| compound | symmetry | case | method | formation energy [eV] |
|---|---|---|---|---|
| Co1 H6 K2 Mg1 | P$\bar{3}$ | $\mathrm{H_{i}}^{×}$ center, 30-atom cell, from the pure elements | PET-OMat-S (machine-learned potential) | -0.26 |
| Zn4SSe3 | I-42m | neutral Se-on-S antisite, 32-atom cell, from the pure elements | PBEsol | 0.30 |